Simulation summary

rhombohedral Zr3NbV8 in R3m by r²SCAN => volume 16.5 Å³ per atom
tetragonal Fe2CoPt in P4/mmm by r²SCAN => absorptive part of the interband relative permittivity at 0.5 eV 47, absorptive part of the interband relative permittivity at 0.75 eV 66, absorptive part of the interband relative permittivity at 1 eV 62, absorptive part of the interband relative permittivity at 1.25 eV 44, absorptive part of the interband relative permittivity at 1.5 eV 38, absorptive part of the interband relative permittivity at 2 eV 33
trigonal Rh3Sn2 in P-3m1 by r²SCAN => average partial charge on rhodium by Bader partitioning -0.52 e, average partial charge on tin by Bader partitioning 0.78 e
orthorhombic Nd3TaO7 in C2221 by r²SCAN => 44 component of the elastic stiffness tensor in Voigt notation 103 GPa, 55 component of the elastic stiffness tensor in Voigt notation 80.3 GPa, 66 component of the elastic stiffness tensor in Voigt notation 72.7 GPa
orthorhombic YCoGe3 in Cmmm by r²SCAN => modulus of rigidity 62.5 GPa, Young's modulus (Y) 158 GPa, negative ratio of transverse to axial strain 0.26, D_calc 6.80 g cm⁻³, hydrostatic bulk modulus 108 GPa, universal elastic anisotropy (A_U) 0.12
tetragonal La5In3 in I4/mcm by r²SCAN => La 5d electron count per atom (filled states) 2.1, centroid of the occupied La 5d PDOS (E_F = 0) -1.25 eV, La 4f electron count per atom (filled states) 0.1, centroid of the occupied La 4f PDOS (E_F = 0) -0.76 eV, In 5s electron count per atom (filled states) 1.2, centroid of the occupied In 5s PDOS (E_F = 0) -5.19 eV
trigonal CsMn2SnBr8 in P-3 by r2SCAN+U+rVV10 => Cs 5p electron count per atom (filled states) 6.0, VBM-referenced center of mass of the occupied Cs 5p partial DOS -7.39 eV, Mn 3d electron count per atom (filled states) 5.2, VBM-referenced center of mass of the occupied Mn 3d partial DOS -3.71 eV, Sn 5s electron count per atom (filled states) 1.6, VBM-referenced center of mass of the occupied Sn 5s partial DOS -6.12 eV
cubic SrPd3B in Pm-3m by r²SCAN => colour parameter L* 81, CIELAB a* -10, colour coordinate b* 11, CIELAB chroma C* 15